Computed values

At the HISS level, tetragonal CrTaC₂(1 1 0) surface in P4/mmm (4.3-Å-thick slab) shows a computed VBM–CBM gap of 0.00 eV. According to WC, Bi(Sb) (site 1 of 4) in monoclinic Al₆NAsSb₄ in C2 (substitution level 1/16) has a computed ε(lowest unoccupied) − ε(highest occupied) of 0.000 eV. At the r²SCAN level, cubic LaAgZn₂(1 1 0) surface in Fm3̄m (9.7-Å-thick slab) shows an average distance from each atom to its closest neighbor of 2.894 Å, a distance between the top and bottom atomic planes of the slab of 8.305 Å and a minimum interatomic distance of 2.786 Å. According to HSE06, neutral V(O) (site 2 of 3) in monoclinic BaScAsO₅ in C2/c (32-site supercell) has an average nearest-neighbor outward relaxation at the defect site of -0.084 Å and a largest displacement magnitude among host-lattice atoms of 0.234 Å. According to SCAN, tetragonal CaCu₂P₂ in P4/nmm has a density of states within about 0.4 eV of the Fermi energy of 0.291 states/eV per atom. According to PET-OMat-S (machine-learned potential), monoclinic Cd₂Zn₄STe₂Se₃ in Cm has an isotropic aggregate VS of 2.013 km/s and a Debye temperature ΘD from the average sound velocity of 223.4 K. At the WC level, monoclinic CuAg₃Hg₂Sn₂Te₈ in C2 (remark: doubtful: it includes the strain energy of another functional's geometry) shows an E_f of -0.04 eV per atom. At the r²SCAN level, Ta(Ge) in chalcopyrite ZnGeAs₂ (substitution level 1/8) shows a cell parameter a of 5.679 Å, a lattice parameter c of 11.28 Å, a ⟨dNN⟩ (dopant site, 4-fold coordination) of 2.490 Å and a per-atom volume change ΔV/V0 of 0.887 %.